According to RPBE//r2SCAN+rVV10, the reaction 1/2 O2(g) → O(surface) on initially bare NiSi(010) surface (Pnma, shortest axis b) at an adsorbed O coverage of 0.9 nm⁻² (cell area 1.13 nm²) (remark: not checked against measurements; a rebuilt layer, which a real surface needn't reach; the starting surface has a lower form) has a cumulative average reaction energy up to this coverage, starting from zero of -3.00 eV.

According to r2SCAN+rVV10, the reaction H(g) → H(surface) on H-covered GaN(10-10) at a coverage of 2.0 H atoms/nm², starting from the clean surface (cell area 0.99 nm²) (remark: not checked against measurements) has a cumulative average reaction energy up to this coverage, starting from zero of -3.29 eV.

According to RPBE//r2SCAN+rVV10, the reaction 1/2 Cl2(g) → Cl(surface) on Si(111) slab with Cl surface coverage of 10.4 atoms per square nanometre, built from the bare (2×2) surface with adatoms and rest atoms (cell area 1.53 nm²) (remark: r2SCAN+rVV10 missed its lab check on metals; a rebuilt layer, which a real surface needn't reach) has a cumulative average reaction energy up to this coverage, starting from zero of -2.00 eV and a mean ΔE_rxn from 7.8 nm⁻² up to this coverage of -1.37 eV.

According to RPBE//r2SCAN+rVV10, the reaction 1/2 F2(g) → F(surface) on F/Cu(100) with 3.9 F atoms nm⁻² adsorbed on the originally clean surface (cell area 1.01 nm²) (remark: r2SCAN+rVV10 missed its lab check) has a cumulative average reaction energy up to this coverage, starting from zero of -2.65 eV and a mean ΔE_rxn from 1.0 nm⁻² up to this coverage of -2.65 eV.

According to HSE06//r2SCAN+rVV10, the reaction O(surface) + H2S(g) → S(surface) + H2O(g) on initially bare α-Al2O3(1-102), after replacing 4.1 O per nm² by S (cell area 1.22 nm²) (remark: not checked against measurements) has a cumulative average reaction energy up to this coverage, starting from zero of 0.65 eV and a mean ΔE_rxn from 1.6 nm⁻² up to this coverage of 0.70 eV.

At the r2SCAN+rVV10 level, the reaction HI(g) → I(surface) + 1/2 H2(g) on rearranged form of bare C54-TiSi2(001), after adsorbing 3.8 I per nm² (1.57 nm² cell) (remark: not checked against measurements; a rebuilt layer, which a real surface needn't reach; r2SCAN+rVV10's magnetism here may be an artefact) shows a cumulative average reaction energy up to this coverage, starting from zero of -2.00 eV.

At the RPBE//r2SCAN+rVV10 level, the reaction HF(g) → HF(surface, split or whole) on diamond(111), with one H on each top C atom, after adsorbing 2.3 HF per nm² (cell area 0.88 nm²) (remark: r2SCAN+rVV10 missed its lab check on metals; a rebuilt layer, which a real surface needn't reach) shows a cumulative average reaction energy up to this coverage, starting from zero of 1.40 eV and a mean ΔE_rxn from 1.1 nm⁻² up to this coverage of -0.18 eV.

According to rev-vdW-DF2//r2SCAN+rVV10, the reaction 1/2 O2(g) → O(surface) on initially bare CoSi2(111), ending in a Si-Co-Si trilayer, after adsorbing 8.2 O per nm² (1.10 nm² cell) (remark: not checked against measurements; a rebuilt layer, which a real surface needn't reach) has a cumulative average reaction energy up to this coverage, starting from zero of -3.66 eV and a mean ΔE_rxn from 3.6 nm⁻² up to this coverage of -3.79 eV.

At the rev-vdW-DF2//r2SCAN+rVV10 level, the reaction HCl(g) → HCl(surface, split or whole) on β-Si3N4(10-10) with 4.5 NH2 and 4.5 NH per nm², after adsorbing 4.5 HCl per nm² (1.32 nm² cell) (remark: not checked against measurements) shows a cumulative average reaction energy up to this coverage, starting from zero of -1.17 eV and a mean ΔE_rxn from 3.0 nm⁻² up to this coverage of -0.99 eV.

At the RPBE//r2SCAN+rVV10 level, the reaction F(g) → F(surface) on F/Au(111) with 3.4 F atoms nm⁻² adsorbed on the originally clean surface (cell area 0.87 nm²) (remark: r2SCAN+rVV10 missed its lab check) shows a cumulative average reaction energy up to this coverage, starting from zero of -2.29 eV.

According to RPBE//r2SCAN+rVV10, the reaction H2O(g) → O(surface) + H2(g) on O-covered GaAs(110) at a coverage of 8.9 O atoms/nm², starting from the clean surface (cell area 1.35 nm²) (remark: r2SCAN+rVV10 missed its lab check on metals; a rebuilt layer, which a real surface needn't reach) has a cumulative average reaction energy up to this coverage, starting from zero of 0.25 eV.

At the RPBE//r2SCAN+rVV10 level, the reaction O(surface) + 2 HF(g) → 2 F(surface) + H2O(g) on F-substituted rutile GeO₂(110) (initially bare, 3.7 O/nm² replaced, 2 F per O) (cell area 1.07 nm²) (remark: not checked against measurements; sensitive to the slab's thickness) shows a cumulative average reaction energy up to this coverage, starting from zero of -0.77 eV and a mean ΔE_rxn from 2.8 nm⁻² up to this coverage of -0.27 eV.